DFT results

Formula  Space group  Case  Functional  Remark  Ionization energy [eV]
SiBiTe₃  -  2D sheet  MS0  -  5.5
W₂Nb₂O₁₁  R3̄m, no. 166  2D sheet, 1 monolayer  HSE06+D3  -  10.1
KAsF₆ (potassium hexafluoroarsenate)  R3̄m, no. 166  (112̄0)-oriented surface, film thickness 7.5 Å  HISS  -  12.3
ZrSnO₃  R3̄, no. 148  2D sheet, 3-layer slab  rVV10  -  5.1
beta-beryllium nitride  -  (101̄0)-oriented surface, film thickness 7.4 Å  BLYP  -  4.8
KBS₂ (potassium metathioborate)  R3̄c, no. 167  (101̄1)-oriented surface, film thickness 10.7 Å  r²SCAN  -  5.3
PbF3  -  (001) film, about 9 Å thick, with Br for the outermost F  MVS  -  7.8
CsHSe  R3m, no. 160  (112̄0)-oriented surface, film thickness 16.8 Å  HLE17  -  5.4
HgCu₂GeSSe₃  Cm, no. 8  (0 1 0)-oriented surface, film thickness 16.1 Å  r²SCAN  -  5.4
Ga5NP3As  R3m  (11-20) surface, 7.5 Å film  DFT-LDA  -  5.4
VMg₂I₆  P3̄1m, no. 162  2D sheet, 1 monolayer  HSE12  -  6.9
rocksalt lead polonide  -  (0 0 1)-oriented surface, film thickness 6.6 Å  GGA-PBEsol  -  4.4
HgPb2Br4  C2/m  (001) surface, 14.4 Å film  r²SCAN  -  6.7
ScCuOS  P4/nmm  (100) surface, 14.4 Å film  GGA-PBEsol  doubtful: the cells may differ in a second way, such as a distortion that only some of them made, so their differences needn't come from the stated change  4.2
In₃P₂As  C2, no. 5  (1 0 0)-oriented surface, film thickness 12.6 Å  r²SCAN  -  5.3
Li₂KAsBr₆  R3̄, no. 148  (112̄0)-oriented surface, film thickness 6.7 Å  HSE  -  7.5
TiS₂I₂  -  Cl_{S} center (site 1 of 2) in a sheet, 1-in-12 replacement  optPBE-vdW  doubtful  5.7
SnPb₄S₅  I4/m, no. 87  (1 0 0)-oriented surface, film thickness 18.6 Å  DFT-LDA  doubtful: the cells may differ in a second way, such as a distortion that only some of them made, so their differences needn't come from the stated change  4.8
RbFr₂Sb  P6₃/mmc, no. 194  (0001)-oriented surface, film thickness 18.0 Å  HISS  doubtful: this k-mesh is coarse for a metal  2.0
Sn₃Ge₂Si  I4̄m2, no. 119  (1 0 0)-oriented surface, 6.5 Å film with H-terminated surfaces  HSE  -  5.0
ZrS2  -  (001) film, about 13 Å thick, with Se for the outermost S  r²SCAN  -  5.7
Rb2NiH4  -  (100) film, about 9 Å thick (on the ordered crystal's own axes), with Cl for the outermost H  HSE12  -  6.3
Rb4GaI5  I4  (100) surface, 11.2 Å film  DFT-LDA  -  5.0
SmOF (samarium oxyfluoride)  Pnma, no. 62  (0 0 1)-oriented surface, film thickness 6.8 Å  r²SCAN  doubtful: the cell isn't fully relaxed  5.4
CdI2-type VBr2  P-3m1  sheet, 2 layers  LAK  not the ground state  5.4
CsLiPbSe2  C2/m  (001) surface, 9.8 Å film  HSE03+SOC  -  4.0
ZnHgCdSe₃  Cm, no. 8  (0 1 0)-oriented surface, film thickness 4.2 Å  HSE  -  6.2
CuBaAs  I4₁md, no. 109  (1 1 0)-oriented surface, film thickness 9.4 Å  r²SCAN  -  3.2
AlCoLa₂O₆  R3̄, no. 148  (112̄0)-oriented surface, film thickness 10.7 Å  EV93  -  4.5
SnPb₃MgS₅  R3m, no. 160  (112̄0)-oriented surface, film thickness 8.1 Å  TASK  doubtful: the cells may differ in a second way, such as a distortion that only some of them made, so their differences needn't come from the stated change  4.7
HfTi2SiC4  P3m1  (11-20) surface, 8.4 Å film  r²SCAN  -  3.9
Al₂Ga₃Sb₅  C2, no. 5  (1 0 0)-oriented surface, film thickness 19.4 Å  GGA-PBEsol  -  4.9